First-principles data

r²SCAN predicts that RbTlPdF3Br (Pm) (-2% biaxial strain in the (001) plane) has a static dielectric constant κ of 9.8.

r²SCAN gives tetragonal Sr$_{2}$Ca$_{2}$SbBiO (I4mm, no. 107) (remark: doubtful: two programs disagree under PBEsol) a static dielectric constant κ of 18.7.

GGA-PBEsol gives CaPdBi2O6 (R3) (remark: doubtful) a static dielectric constant κ of 34.4.

GGA-PBEsol predicts that rhombohedral RbLuTe$_{2}$ (R$\bar{3}$m, no. 166) (in the unit cell of CsLuTe$_{2}$) has a static dielectric constant κ of 14.3.

GGA-PBEsol gives monoclinic Ba$_{2}$CaSnTe$_{4}$ (P2/m, no. 10) a static dielectric constant κ of 20.5.

r²SCAN gives triclinic Sr$_{4}$SnSi$_{2}$GeO$_{12}$ (P1, no. 1) a static dielectric constant κ of 9.8.

GGA-PBEsol predicts that Be4Se3O (P-43m) (+2% uniaxial strain along [110], other dimensions held) has a static dielectric constant κ of 10.2.

GGA-PBEsol predicts that monoclinic Li$_{2}$GaRhO$_{4}$ (P2/m, no. 10) has a static dielectric constant κ of 18.9.